Calculated properties

crystal & symmetry & case & functional & remark & result & experimental value \\
\hline
V4Ga2N & I41/amd & - & r2SCAN+rVV10 & - & calculated density 6.74 g/cm³; energy relative to competing phases 71 meV per atom; cohesive energy per atom 4.97 eV/atom; DOS at EF 0.47 per eV per atom & - \\
galena (PbS) & - & - & r2SCAN+rVV10 & - & calculated band-gap energy 0.58 eV & band gap = 0.41 eV (direct) \\
tetragonal CdKSb & P4/nmm & (001) surface & r2SCAN+rVV10 & - & E_surf 0.22 J/m2 & - \\
chalcopyrite SnBeAs2 & I-42d & (111) surface & r²SCAN & may be polar & E_surf 0.93 J/m2 & - \\
orthorhombic Au2PdY & Pmmn & - & r²SCAN & - & atomic volume 18.8 A^3/atom & - \\
triclinic Al3BN4 & P1 & no spin & r²SCAN & - & ΔEf -1.36 eV/atom & - \\
triclinic AgP15 & P-1 & substitutional Ge impurity at the P site & the study of a defect (r2SCAN+rVV10, along one configuration coordinate) & - & defect emission linewidth (FWHM) at T = 300 K 0.19 eV; total Huang-Rhys (HR) factor of the defect centre 3.7 & - \\
orthorhombic SnNiSc & Pnma & - & r2SCAN+rVV10 & - & calculated density 6.92 g/cm³; energy relative to competing phases -5 meV per atom; cohesive energy per atom 4.87 eV/atom; DOS at EF 0.44 per eV per atom & - \\
Cd2Ge2As3P & C2 & S on P's site & a hydrogen-like model (on r2SCAN+rVV10's band mass) & a hydrogen-like estimate & depth of the defect donor level from the conduction band edge (HSE06 hybrid functional) 0.00 eV; min(ET − EV, EC − ET) for the deepest defect level in HSE06 0.00 eV & - \\
AuS2Br & C2221 & - & vdW-DF3-opt2 & - & atomic volume 26.0 A^3/atom & - \\
tetragonal Sr2GeO4 & I4/mmm & - & r²SCAN & - & shear elastic modulus 81 GPa; Young's modulus 201 GPa & - \\
monoclinic GeSi2S6 & C2/c & - & G0W0 from r2SCAN (with r2SCAN's spin-orbit coupling added) & - & calculated smallest direct gap from G0W0 with spin-orbit coupling 3.34 eV; calculated energy difference between the lowest direct and fundamental quasiparticle gaps (G₀W₀ including spin–orbit coupling) 0.00 eV & - \\
cubic CuFe31 & Fm-3m & - & r²SCAN & - & atomic volume 11.7 A^3/atom & - \\
laitakarite (Bi4Se2S) & - & - & r2SCAN+D4 & - & ΔEf -0.31 eV/atom & - \\
orthorhombic Ga2Ni2Sr & Fddd & - & r²SCAN & - & shear elastic modulus 13 GPa; Young's modulus 38 GPa & - \\
tetragonal Ga3RhLa & I4mm & - & r²SCAN & - & calculated density 7.57 g/cm³; energy relative to competing phases 52 meV per atom; cohesive energy per atom 4.35 eV/atom; DOS at EF 0.57 per eV per atom & - \\